Computed values

Within hybrid DFT (HSE06), IrRhZnSn in F-43m is found to have an energy of formation of -0.5 eV per atom.

Ag2HgGeS4 in I-42m was studied in DFT (PBEsol), where its energy of formation equals -0.2 eV per atom.

RbKAuAs in #11 was studied in rev-vdW-DF2, where its energy of formation equals -0.5 eV per atom.

Nb$_{2}$CSi in #25 was studied in DFT (PBEsol), where its energy of formation equals -0.2 eV per atom.

Within WC, Pd$_{3}$In$_{2}$ in #164 (remark: doubtful: it includes the strain energy of another functional's geometry) is found to have an energy of formation of -0.4 eV per atom.

Within DFT (PBEsol), NaGaI$_{4}$ in #82 is found to have an energy of formation of -0.9 eV per atom.

Within DFT (LDA), calcium metatantalate (CaTa$_{2}$O$_{6}$) in #12 (remark: doubtful: it includes the strain energy of another functional's geometry) is found to have an energy of formation of -3.3 eV per atom.

Sm6IrO12 in R-3 was studied in DFT (r2SCAN) (remark: doubtful: the cell isn't fully relaxed), where its energy of formation equals -3.0 eV per atom.